* CrFeAs (#189): PBEsol+DMFT (remark: not the ground state) maximum PM-phase persistent d-shell moment 2.311 μB, largest instantaneous d-shell magnetic moment 2.898 μB
* Nb<sub>2</sub>CN (#194): PBEsol+DMFT maximum PM-phase persistent d-shell moment 0.041 μB, largest instantaneous d-shell magnetic moment 1.641 μB
* (100)-oriented ZrPd<sub>3</sub> surface (#139), 5.9 Å thick film: PBEsol+DMFT maximum PM-phase persistent d-shell moment 0.026 μB, largest instantaneous d-shell magnetic moment 0.774 μB, quasiparticle mass renormalisation 1.014
* MnPt5 (Cmmm): PBEsol+DMFT maximum PM-phase persistent d-shell moment 3.907 μB, largest instantaneous d-shell magnetic moment 4.017 μB
* Ba<sub>3</sub>V<sub>4</sub>O<sub>13</sub> (#15), point defect Br<sub>O</sub> (site 1 of 7), site fraction 1/26: PBEsol+DMFT maximum PM-phase persistent d-shell moment 0.467 μB, largest instantaneous d-shell magnetic moment 1.551 μB
* rhombohedral LaAlO<sub>3</sub> (#167), vanadium-on-La substitution, site fraction 1/8: PBEsol+DMFT maximum PM-phase persistent d-shell moment 1.983 μB, largest instantaneous d-shell magnetic moment 2.177 μB
* MgFe<sub>6</sub>Ge<sub>6</sub> (#191): PBEsol+DMFT maximum PM-phase persistent d-shell moment 1.024 μB, largest instantaneous d-shell magnetic moment 1.925 μB, quasiparticle mass renormalisation 2.556
* Ti<sub>2</sub>Al<sub>3</sub> (#69): PBEsol+DMFT maximum PM-phase persistent d-shell moment 0.207 μB, largest instantaneous d-shell magnetic moment 1.644 μB, quasiparticle mass renormalisation 1.194
* MnCoZn<sub>2</sub> (#99): PBEsol+DMFT maximum PM-phase persistent d-shell moment 3.012 μB, largest instantaneous d-shell magnetic moment 3.303 μB
* TaMn2Ga (P4/mmm): PBEsol+DMFT maximum PM-phase persistent d-shell moment 1.219 μB, largest instantaneous d-shell magnetic moment 2.252 μB
* 1T-VSe<sub>2</sub> (#164), point defect I<sub>Se</sub>, site fraction 1/18: PBEsol+DMFT maximum PM-phase persistent d-shell moment 0.771 μB, largest instantaneous d-shell magnetic moment 2.009 μB
* Ca<sub>3</sub>Ni<sub>4</sub>Si<sub>4</sub>N<sub>3</sub> (#139): PBEsol+DMFT maximum PM-phase persistent d-shell moment 0.040 μB, largest instantaneous d-shell magnetic moment 0.971 μB
* β-RbCrCl3 (C2/m), (100) surface, 18.0 Å film: PBEsol+DMFT (remark: not the ground state) maximum PM-phase persistent d-shell moment 3.945 μB, largest instantaneous d-shell magnetic moment 3.997 μB
* Sc<sub>5</sub>Ni<sub>2</sub>Bi (#140), point defect V<sub>Bi</sub><sup>0</sup>, 32-atom host supercell: PBEsol+DMFT maximum PM-phase persistent d-shell moment 0.040 μB, largest instantaneous d-shell magnetic moment 1.025 μB
* Fe<sub>2</sub>Al<sub>3</sub> (#139): PBEsol+DMFT maximum PM-phase persistent d-shell moment 0.299 μB, largest instantaneous d-shell magnetic moment 1.625 μB, quasiparticle mass renormalisation 1.450
* RhCo4 (P-6m2), Ru substituting for Rh, 16.7% Ru: PBEsol+DMFT maximum PM-phase persistent d-shell moment 0.835 μB, largest instantaneous d-shell magnetic moment 1.665 μB
* ScTiO (#129): PBEsol+DMFT maximum PM-phase persistent d-shell moment 0.219 μB, largest instantaneous d-shell magnetic moment 1.648 μB
* SrNiGe3 (I4mm), Fe substituting for Ni, 1 in 5: PBEsol+DMFT maximum PM-phase persistent d-shell moment 0.344 μB, largest instantaneous d-shell magnetic moment 1.736 μB
* TaTi<sub>3</sub>Pt<sub>2</sub>Al<sub>6</sub> (#156): PBEsol+DMFT maximum PM-phase persistent d-shell moment 0.500 μB, largest instantaneous d-shell magnetic moment 1.702 μB, quasiparticle mass renormalisation 1.255
* Mo<sub>4</sub>WAl (#12): PBEsol+DMFT maximum PM-phase persistent d-shell moment 0.059 μB, largest instantaneous d-shell magnetic moment 1.745 μB, quasiparticle mass renormalisation 1.078
* TiAu<sub>2</sub>Ga (#123): PBEsol+DMFT maximum PM-phase persistent d-shell moment 0.483 μB, largest instantaneous d-shell magnetic moment 1.673 μB
* Ca<sub>2</sub>MnPd<sub>3</sub>As<sub>4</sub> (#115), point defect Mn<sub>Pd</sub><sup>0</sup> (4-fold site), 30-atom host supercell: PBEsol+DMFT maximum PM-phase persistent d-shell moment 3.691 μB, largest instantaneous d-shell magnetic moment 3.812 μB
* D024 TiPt3 (P63/mmc), Na substituting for Pt (site 1 of 2), 8.33% Na: PBEsol+DMFT maximum PM-phase persistent d-shell moment 0.118 μB, largest instantaneous d-shell magnetic moment 1.569 μB
* (100)-oriented CaCu<sub>2</sub>O<sub>3</sub> surface (#59), 8.1 Å thick film: PBEsol+DMFT maximum PM-phase persistent d-shell moment 0.005 μB, largest instantaneous d-shell magnetic moment 0.875 μB